Simulation summary

With r2SCAN meta-GGA, we obtain for Pb3CdSSe3 in Cm a Debye temperature derived from elastic moduli of 192.9 K.
With PBEsol+DMFT, we obtain for Hf3NbZn8 in P3m1 a largest long-lived d-shell local moment in the paramagnetic state of 0.418 μB, a largest instantaneous d-shell magnetic moment of 1.836 μB and a quasiparticle mass enhancement of 1.068.
With r2SCAN meta-GGA, we obtain for Rb2TlCl5 in I4mm a formation energy of -1.57 eV atom⁻¹.
Calculations on CaFeTeO6 in P312 (↑↑↓ spin order) with r2SCAN meta-GGA yield a magnetization M of 0.07 μB/atom.
Calculations on HgScAu in P-62m with HSE06 hybrid DFT yield an electronic DOS in a window of about ±0.4 eV centered on the Fermi energy of 0.546 states/eV per atom, a Hill shear modulus of 35.18 GPa, a Hill Young's modulus EH of 94.48 GPa, a single-crystal elastic constant C11 of 170.2 GPa, a single-crystal elastic constant C12 of 96.23 GPa and a single-crystal elastic constant C13 of 75.32 GPa.
With OFR2, we obtain for CaRuCuSi2 in I-4m2 ((001) biaxial strain, ε∥ = -1.5%, ε⊥ = 0) an electronic DOS in a window of about ±0.2 eV centered on the Fermi energy of 0.536 states/eV per atom and an average in-plane normal stress (+ tensile, − compressive) of -3.988 GPa.
Calculations on VPdS2 in P-6m2 with MACE-MPA-0 (machine-learned potential) yield a single-crystal elastic constant C44 of 10.12 GPa, an isotropic Poisson ratio (VRH) of 0.365, a polycrystalline P-wave velocity of 4.769 km s⁻¹, a transverse sound velocity vt of the polycrystalline aggregate of 2.199 km s⁻¹ and a Debye temperature derived from elastic moduli of 290.9 K.
With HSE06 hybrid DFT, we obtain for Zr3Ir2Cu in Cmmm (remark: doubtful: it includes the strain energy of another functional's geometry) a formation energy of -0.75 eV atom⁻¹.
Calculations on LaGeO2Br in I4mm with TASK yield a conduction-band effective mass of 0.71 m₀.
Calculations on NbMoCo6 in P-6m2 with WC yield an electronic DOS in a window of about ±0.2 eV centered on the Fermi energy of 0.995 states/eV per atom.
Calculations on NaLi2Rh3S6 in R-3 (-0.8% [0001] uniaxial strain) with HSE06 hybrid DFT yield a unit-cell edge length a of 6.167 angstrom, a lattice parameter c of 17.84 angstrom, a mass density of 4.561 g/cm³, a mean NN distance of 2.452 angstrom, a distance from sulfur to the closest atom in its first coordination shell of 2.366 angstrom and a longest S–neighbour distance in the first coordination sphere of 2.742 angstrom.
Calculations on AgCoI4 in C2 with GGA-PBEsol yield a magnetization M of 0.00 μB/atom.
With GGA-PBEsol, we obtain for V3AlN2 in P63/mmc a formation energy of -0.98 eV atom⁻¹.
With HSE06 hybrid DFT, we obtain for Sc4Ni6SiGe in P-3m1 (+1.6% [11-20] uniaxial strain) an electronic DOS in a window of about ±0.4 eV centered on the Fermi energy of 0.349 states/eV per atom.
With HISS, we obtain for DyCsSe2 in R-3m a largest atomic spin magnetic moment of 4.853 μB.
Calculations on Co3Pt4Cu5 in P3m1 with GGA-PBEsol yield a formation energy of 0.05 eV atom⁻¹.
With HSE06 hybrid DFT, we obtain for CsRbAgAs in P21/m a conduction-band effective mass of 0.31 m₀.
With r2SCAN meta-GGA, we obtain for Sr3Ge2O7 in I4/mmm (under uniaxial strain of +3% in the [110] direction, other dimensions fixed) a hole conductivity effective mass (directional harmonic mean) of 1.499 m₀, a strain energy of 9.130 meV atom⁻¹ and a uniaxial stress σ (positive in tension) of 8.139 GPa.
With SCAN, we obtain for Mn3AuN in P-4m2 a R at 589 nm of 46.88 %, a RI at 589 nm of 2.700, a 589 nm extinction coefficient of 2.577, a RI at 193 nm of 1.678 and a 193 nm extinction coefficient of 1.881.
Calculations on In3B5N5P3 in P3m1 with rev-vdW-DF2 yield a formation energy of 0.29 eV atom⁻¹.
Calculations on CoRhCl6 in R-3 (at a pressure of 3 GPa) with rMS-RPBEl yield a volume of 20.2 A^3/atom.
With r2SCAN meta-GGA, we obtain for CoTe in I-4m2 a mass density of 6.972 g/cm³, a mean NN distance of 2.434 angstrom, a unit-cell edge length a of 3.969 angstrom, a lattice parameter c of 5.641 angstrom and an avg. NN distance at the Co site (4 neighbors) of 2.434 angstrom. When CoTe (B8, P63/mmc) is measured, the density is 8.77 g/cm³.
With r2SCAN meta-GGA, we obtain for La5As4Bi in I4/mmm (-2% [110] uniaxial strain) a unit-cell edge length a of 4.417 angstrom, a lattice parameter c of 31.50 angstrom, a mass density of 6.504 g/cm³, a mean NN distance of 3.071 angstrom, a distance from bismuth to the closest atom in its first coordination shell of 3.087 angstrom and a longest Bi–neighbour distance in the first coordination sphere of 3.297 angstrom.
With GGA-PBEsol, we obtain for K2NiF4-type Sr2TiO4 a unit-cell edge length a of 3.876 angstrom, a lattice parameter c of 12.52 angstrom, a mass density of 5.069 g/cm³, a mean NN distance of 2.100 angstrom, a distance from strontium to the closest atom in its first coordination shell of 2.459 angstrom and a longest Sr–neighbour distance in the first coordination sphere of 2.746 angstrom. Experiment gives it a = 3.886, c = 12.597 Å (K2NiF4 type) and a density of 4.7 g/cm³.